Computed values

rhombohedral CsGeBr3 (space group R3m), temperature: 800 by PET-MAD corrected by r²SCAN, by heating in classical dynamics => Ts (first symmetry-changing transition of the MD-averaged structure, DFT-corrected ML potential) 625 K